Calculated properties

Crystal, Symmetry, Functional, Modulus of rigidity [GPa], Elastic modulus (E) [GPa], Lateral contraction ratio ν, ρ_calc [g/cm^3], Bulk modulus of elasticity [GPa], Universal anisotropic index, expt.
Hf4AuGeN2, No. 187, DFT (r2SCAN), 89.9, 232, 0.29, 13.5, 186, 0.06, -
CuMoO4-III, P-1, DFT (r2SCAN), 53.3, 137, 0.28, 5.56, 74.6, 2.7, "bulk modulus 62 GPa (α, powder, third-order Birch-Murnaghan fit, B0' = 5.1, high-pressure XRD)"
Cr2Pt8P, P4/mmm, DFT (r2SCAN), 80.9, 218, 0.35, 17.1, 234, 0.33, -
La3Pd4Si4, No. 71, DFT (r2SCAN), 38.4, 103, 0.34, 7.03, 108, 0.13, -
Sr2RhIrO8, P-1, DFT (r2SCAN), 38.1, 96.6, 0.27, 5.70, 59.7, 2.0, -
ScRuIn, No. 107, DFT (r2SCAN), 68.4, 174, 0.27, 7.99, 123, 0.74, -
Li3Pd, Fm-3m, DFT (r2SCAN), 14.0, 37.5, 0.33, 3.65, 37.9, 6.8, -
Sr3Fe3SbSi2O14, P321, r²SCAN+U, 34.6, 93.2, 0.35, 4.45, 101, 0.79, -
C7H14ClNO6, No. 2, r²SCAN+rVV10, 5.6, 14.9, 0.32, 1.55, 12.4, 2.4, -
YTaIr2Sb2, Pmn21, DFT (r2SCAN), 67.8, 176, 0.30, 11.6, 143, 0.02, -
TbPtIn, No. 189, DFT (r2SCAN), 34.6, 94.1, 0.36, 12, 109, 0.84, -
sinhalite (MgAlBO4), -, DFT (r2SCAN), 122, 299, 0.22, 3.46, 176, 0.25, "density 3.48 g/cm³ (sinhalite, specific gravity)"